First-principles data

| Formula | Symmetry | Case | Method | Remark | E − E(C2/c) [meV atom⁻¹] |
|---|---|---|---|---|---|
| SiO2 | P6222 | - | rigid-ion Morse (force field) | - | -33.77 |
| alpha-cristobalite germanium dioxide | #92 | - | PBE | - | -47.75 |
| Ta2O5 | I4/mmm | - | r2SCAN | - | 176.6 |
| TiVO4 | #44 | - | r2SCAN | doubtful: it includes the strain energy of another functional's geometry | 6.60 |
| fluorite-type tin dioxide | #225 | - | MACE-MPA-0 (machine-learned potential) | - | -50.99 |
| LiNbO3-type lithium tantalate | - | R3c symmetry prior to optimization | MACE-MPA-0 (machine-learned potential) | - | -52.17 |
| antimony tetroxide | #141 | - | SevenNet-0 (machine-learned potential) | - | 185.5 |
| magnesium metagermanate ilmenite | - | - | MACE-MPA-0 (machine-learned potential) | - | 21.48 |
| YMn2O4 | R-3m | - | r²SCAN+rVV10 | doubtful: it includes the strain energy of another functional's geometry | 44.83 |